compound & space group & system & functional & remark & substitution energy [eV] \\
\hline
CdS & R3m, #160 & Cu-for-Cd substitution (CuCd), -0.75% biaxial strain in the (111) plane, 1/16 doping & PBE+D3(BJ) & doubtful: it includes the strain energy of another functional's geometry & 1.6 \\
NbSi3C4 & P3m1, #156 & Y-for-Nb substitution (YNb), substituted fraction x = 1/4 & r2SCAN+rVV10 & doubtful: it includes the strain energy of another functional's geometry & 0.1 \\
TaWSSe3 & P3m1, #156 & P-for-S substitution (PS), substituted fraction x = 1/4 & PBE+D3(BJ) & - & 2.0 \\
zinc-blende CdTe & F-43m, #216 & Mn-for-Cd substitution (MnCd), substituted fraction x = 1/16 & PET-OMat-S (machine-learned potential) & - & 0.6 \\